Calculated properties

NaTaN2 (R-3m), -2.4% biaxial strain in the (11-20) plane, other dimensions held by r2SCAN -> mean distance to the nearest neighbour 2.161 Å, shortest distance from N to its first shell of neighbours 2.078 Å, longest distance from N to its first shell of neighbours 2.099 Å
HgBe2P2 (P-3m1) by PBEsol -> volume 15.1 Å³ per atom